Formula & Symmetry & System & Functional & Remark & Result \\
\hline
gallium- and vanadium-codoped HfO$_{2}$, space group Pbcn (No. 60), cation-site fractions 9.38% Ga and 9.38% V & - & σ = 0, single SQS configuration, Hf$_{26}$Ga$_{3}$V$_{3}$O$_{64}$ & GGA-PBEsol & not checked against measurements & total energy difference with respect to the polar Pca2_1 polymorph 4.9 meV per formula unit \\
Ti-on-Ga substitutional defect near the amorphous Al$_{2}$O$_{3}$/amorphous InGa$_{3}$Zn$_{2}$O$_{8}$ heterointerface & - & z = 0.4 Å into a-InGa$_{3}$Zn$_{2}$O$_{8}$ (z = 0 at interface 1), bonding neighbors: 4 O & HSE & one site in one model; one charge is only metastable; the glass itself may hold the carrier; includes rebonding & vertical charge transition level above the VBM of amorphous InGa$_{3}$Zn$_{2}$O$_{8}$ (charge 0 → +1) 2.15 eV; reorganization energy in the final charge state, q = 0 → +1 1.50 eV; total mass-weighted displacement, +1/0 4.4 amu^½ Å \\
HfZrO4 & Pc & interstitial N, net spin 0 μB at charge +5 and 1 μB at charge +4, in a metastable form at charge +5 & HSE & a lower electronic state was found; one charge is never the lowest (negative U); an unsure charge correction; a lower structure may be missing; the host also self-traps holes; such energies were too low in their lab check & Franck-Condon photoionization energy for hole release from charge +5 1.89 eV \\
H interstitial in amorphous In-Hf-Zn-O (In:Hf:Zn = 3:1:2) & - & structure 1, 145 atoms per cell, E$_{F}$ = E$_{C}$, μ = ½E(H$_{2}$) & HISS & a learned potential made the glass; not checked against measurements & formation energy of the energetically most favourable site, charge +1 -0.48 eV; lowest formation energy over sites at charge -1, considering only hydride configurations at -1 -0.44 eV; minimum E$_{form}$ over sites (q = -1, hydroxyl next to 2 trapped electrons) -1.16 eV \\
the reaction Ni(dmap)2* → Ni(CH3N(CH3)CH2C(CH3)O)(dmap)* + H* on Al/Ni-terminated NiAl(110) precovered with 7.3 CH3 per nm² & - & 1.64 nm² cell, dmap: 1-dimethylamino-2-propoxide & harmonic transition-state theory on rev-vdW-DF2 & this method missed its lab check on clean surfaces' barriers; may be too fast, as any rise to the separated fragments isn't counted & base-10 logarithm of the forward reaction rate constant in s⁻¹ at 200 °C 0.2; base-10 logarithm of the forward reaction rate constant in s⁻¹ at 300 °C 2.4; base-10 logarithm of the forward reaction rate constant in s⁻¹ at 400 °C 4.1; decadic logarithm of the reactive sticking coefficient at 300 °C in the absence of blocking by the layer -9.2 \\
α-cristobalite SiO$_{2}$ cut along the (101) plane and hydroxylated to 4.9 Q³ Si–OH groups per nm² & - & etch step (*CH2)(*O)2SiF + HF(g) + NH3(g) → (*CH2)(*O)SiF2 + *OH + NH3(g) (HF breaking the Si-O back bond, with NH3 as the proton's relay; CH2 in place of one of the site's O neighbours), simulation box with 1.63 nm² in-plane area & HSE06-D3(BJ)//r²SCAN+rVV10 with a CCSD(T) cluster correction & r2SCAN+rVV10 missed its lab check on barriers; a higher saddle may lie on the way; a proton is already shared or passed in the adsorbed state & activation energy E$_{a}$ with respect to the adsorbed reactant state 1.40 eV \\
hydroxylated tetragonal SrTiO$_{3}$(001) (SrO termination, reconstructed) with Sr-Sr bridging OH and lattice OH, after replacing 1.7 OH per nm² with F & - & reaction OH(surface) + 1/2 F2(g) → F(surface) + 1/2 O2(g) + 1/2 H2(g), periodic surface cell, 1.21 nm² in area & rev-vdW-DF2//r²SCAN+rVV10 & not checked against measurements & average reaction energy from zero to this coverage -1.04 eV \\
a (100) superlattice of anatase TiO2 and SiO2 & - & 2 and 1 cation planes in turn, stress-free, space group P1 & GGA-PBEsol & not checked against measurements & wavenumber of the lowest-lying optic mode at the Brillouin-zone centre (36-atom cell, no LO–TO splitting) 97 cm^-1; maximum optical phonon frequency at Γ (36-atom cell, LO–TO splitting neglected) 1156 cm^-1 \\
α-Al2O3 & R-3c & Cl on O's site next to Ga on Al's site, in its lowest form at each charge & HSE & the supercell may bias an open shell's anisotropy; not checked against measurements & lowest eigenvalue of the elastic dipole tensor in charge state +2, with the Fermi level at the VBM (positive for lattice expansion) 18.5 eV; intermediate principal value of the elastic dipole tensor (positive = expansive) for charge state +2, Fermi level at the VBM 22.4 eV; elastic dipole tensor, max. principal value (q = +2, E$_{F}$ at VBM, > 0 for expansion) 39.3 eV \\
cleavage of RuH$_{2}$(PF$_{3}$)$_{4}$* into RuH(PF$_{3}$)$_{4}$* + H* on a RuAl(100) slab terminated by Al and pre-covered by 2.5 CH$_{3}$ per nm² & - & slab area 1.61 × 10⁻¹⁴ cm² per cell & harmonic transition-state theory on rev-vdW-DF2 & this method missed its lab check on clean surfaces' barriers; an adsorbed state may be short-lived; only an estimate, as no saddle converged; may be too fast, as any rise to the separated fragments isn't counted & base-10 logarithm of the forward reaction rate constant in s⁻¹ at 200 °C 12.3; base-10 logarithm of the forward reaction rate constant in s⁻¹ at 300 °C 12.4; base-10 logarithm of the forward reaction rate constant in s⁻¹ at 400 °C 12.4 \\
amorphous Ga2O3 & - & Ga atom (with a share of the trapped electrons; neighbours O at 2.11, 2.17 and 2.18 Å; nearest metal Ga at 3.08 Å; 3.15 Å from the defect) at interstitial H (charge -1; as a hydroxyl; nearest metals Ga at 2.5 Å, Ga at 2.6 Å, Ga at 2.9 Å, Ga at 3.2 Å and Ga at 3.2 Å) & r²SCAN & a learned potential made the glass; it may ionize in a larger cell; metals trap two of the electrons & additional s electron count in the atom's sphere compared with its defect-free value 0.33 \\
bare TiN(100) & - & ordered monolayer of the phosphonic acid C7H9O3P (R-PO(OH)2 → RPO3H* + ½ H2, R = benzyl), 3.74 molecules per nm², 1 per cell & r²SCAN+rVV10 on rev-vdW-DF2 geometries & this kind of calculation missed its lab check; such changes were mostly too negative & work-function modification Δϕ due to the coating 0.68 eV \\
substitutional fluorine impurity (F_O) in an amorphous oxide of In and Ga in the atomic ratio 1:5 & - & at an O site with original bond lengths of 1.87 and 1.89 Å (Ga–O) and 2.13 Å (In–O) & HSE & a learned potential made the glass; not checked against measurements; one site in one model & Fermi level, counted upwards from the conduction band minimum, at which the ion takes two electrons and parts into a neutral O vacancy and a distant ion (charge +1) 0.41 eV \\
amorphous InGaZnO_x (In/Ga/Zn molar ratio 2/3/1) & - & Ga atom (bonded to 4 O; 2.98 Å from the defect) at an O vacancy holding one H (charge +1; as H on metal; the missing O was bonded to 1 In, 2 Ga and 1 Zn; nearest metals Ga at 2.0 Å, Zn at 2.1 Å, In at 2.3 Å, Ga at 2.4 Å and Ga at 3.4 Å) & HSE06 on r²SCAN geometries & such values missed their lab check; a learned potential made the glass; includes a lasting rearrangement of the glass & ⁷¹Ga QCC (C_Q) -12.5 MHz \\
an O vacancy with added H near the interface of orthorhombic Hf0.5Zr0.5O2(100) on amorphous Al2O3 & - & 0.7 Å into the amorphous Al2O3 from interface 1 & HSE & one site in one model; the passivant doesn't stay bonded at the defect; this method missed its lab check & isotropic 177Hf hyperfine splitting constant of the atom bearing the most spin density, in the +2 charge state 141.9 MHz \\
Zr segregated at the Σ9 (114)[1$\bar{1}$0] symmetric tilt grain boundary in fcc Cu & - & on the Cu site under the strongest compression, 1 solute/1.08 nm² & r²SCAN & this method missed its lab check & impurity segregation energy with respect to the substitutional position in bulk Cu (negative = attractive) 0.15 eV \\